Simulation summary

## amorphous InGaZnO$_{4}$, Zn atom (bonded to 4 O; 2.40 Å from the defect) at interstitial H (charge -1; as a hydroxyl; nearest metals Zn at 2.4 Å, Zn at 2.4 Å, Zn at 2.5 Å, In at 2.7 Å and Ga at 2.8 Å)
r2SCAN results
remark: such values missed their lab check; a learned potential made the glass; metals trap two of the electrons, and in HSE06 such forms are almost never as stable as charge +1; includes a lasting rearrangement of the glass
C_Q(⁶⁷Zn): -28.7 MHz
asymmetry parameter η of the electric field gradient tensor: 0.54

## amorphous Ga-Zn-O with Ga:Zn = 1:5, Zn atom (bonded to 4 O; 4.00 Å from the defect) at an O vacancy holding one H (charge +1; as H on metal; the missing O was bonded to 1 Ga and 3 Zn; nearest metals Zn at 1.5 Å, Zn at 2.1 Å, Zn at 2.1 Å, Ga at 2.4 Å and Zn at 3.4 Å)
HSE06 on r2SCAN geometries results
remark: such values missed their lab check; a learned potential made the glass
C_Q(⁶⁷Zn): 30.7 MHz